Simulation summary

- an O vacancy in amorphous InGaZnO4 of low density (5.53 g/cm³), 168-atom sample no. 7, Fermi level at the conduction band minimum, against ½O2: DD-PBE0 (remark: a learned potential made the glass; not checked against measurements) formation plus migration energy for long-range diffusion, from the lowest-energy site, charge state +2 5.03 eV
- bare Ir(111) surface, surface Ir atom (bonded to 9 Ir, and to N of the adsorbate; 0.1 Å above the adsorbate-free surface's top heavy atom; one of 2 alike) beside the adsorbed product of the step Hf(NMe2)4 → Hf(NMe2)3* + NMe2*, coverage 0.98 per nm²: RPBE ΔSCF on r²SCAN+rVV10 geometries (remark: its lab check passed, but had no case like this; the product may have lower forms) BE(Ir 4f7/2) relative to the Fermi edge with single-line experimental calibration 60.53 eV, XPS chemical shift of Ir 4f7/2 from the substrate component -0.28 eV
- SiHF2(ads) on the mixed Ni–Si termination of NiSi(010) (unit cell edges b < a < c): rev-vdW-DF2 (remark: this method missed its lab check) formation energy E_f with respect to gaseous HF, SiH4 and H2 -3.32 eV
- initially bare Mo(100), after adsorbing 15.2 Cl per nm², reaction 1/2 Cl2(g) → Cl(surface), 0.79 nm² cell: rev-vdW-DF2//r²SCAN+rVV10 (remark: r2SCAN+rVV10 missed its lab check; a rebuilt layer, which a real surface needn't reach; r2SCAN+rVV10's magnetism here may be an artefact) mean ΔE_rxn from zero up to this coverage -2.16 eV, ΔEr averaged over the coverage interval starting at 10.1 nm⁻² and ending at this coverage -0.82 eV
- dissociative (e,2e) reaction of gas-phase HfF2(NH2) leading to neutral HfF(NH2) and the F⁺ ion: CCSD(T)//ωB97X-D3(BJ) (remark: not checked against measurements; the spin-orbit correction may lower a closed shell slightly too much) reaction threshold energy from thermochemistry at 0 K 23.93 eV
- oxygen vacancy near the interface of (0001)-oriented GaN with Al2O3, 2.9 Å into the amorphous Al2O3 from interface 2, the N face, (000-1), of GaN against Al2O3, at a site bonded to 3 Al: HISS (remark: one site in one model; a metastable level in HSE06; includes a wider rearrangement of the stack; a lower structure may be missing; the same calculation in HSE06 missed its lab check) +2/+1 trap level above the GaN valence band edge 2.41 eV
- aqueous-phase hydrolysis of the Si-O linkage by water in the Si(OH)3-OSi(OH)F2 cluster representing SiO2, 3 further explicit waters, in pure water, associative path: PBE0-D3(BJ)/SMD//B3LYP-D4 (remark: this method missed its lab check) Gibbs free energy of activation ΔG‡ at 25 °C for the greatest climb from the reactants or any previously reached minimum 72.2 kJ mol⁻¹, log10(k_Eyring/s⁻¹) per bond at 25 °C in pure water 0.1
- Al–N(CH3)2 bond scission in Al(N(CH3)2)2Cl* yielding Al(N(CH3)2)Cl* and N(CH3)2* on the Al/Rh-terminated RhAl(110) slab: harmonic transition-state theory on RPBE//rev-vdW-DF2 log10(kf/s⁻¹) at 200 °C 6.7, log10(kf/s⁻¹) at 300 °C 7.9, log10(kf/s⁻¹) at 400 °C 8.8, log10(k_rev/s⁻¹) at 300 °C, per site at unit coverages 8.2, log10 of the reaction probability per incident gas molecule at 300 °C -2.7
- pristine Ru(0001), reaction NiCp2 → Ni(C5H5)* + C5H5* (NiCp2 = bis(cyclopentadienyl)nickel), 1.01 nm² cell: RPBE//r²SCAN+rVV10 (remark: not checked against measurements) annealed-surface reaction energy, separated reactants to adsorbed products -1.28 eV
- an isolated pair of neutral V and Re atoms, lowest electronic state found, head-on collision, by centre-of-mass energy: scalar-relativistic CCSD(T) (remark: not checked against measurements) r_min at 300 eV 0.837 Å, r_min at 1000 eV 0.629 Å, r_min at 3000 eV 0.452 Å
- clean TiN(100), reaction Mo(NMe2)4 → C8H23MoN4* + H* (by C-H scission, on the surface's metal atoms; Mo(NMe2)4 = tetrakis(dimethylamido)molybdenum) at a full inhibitor layer of aniline (bound by aniline → C6H6N* + ½ H2; 4.5 per nm²), less one molecule per cell,, 1.78 nm² cell: r²SCAN+rVV10 (remark: not checked against measurements; from a constrained structure, not a true saddle) TS energy relative to separated reactants 0.96 eV, surface reaction barrier starting from the adsorbed state 1.73 eV, ΔE‡ shift of the TS level by the inhibitor (inhibited − uninhibited, best site on each) 3.92 eV
- Ta [Im-3m], off-center S on Ta's site: RPBE (remark: not checked against measurements) formation energy relative to the most stable S site 0.49 eV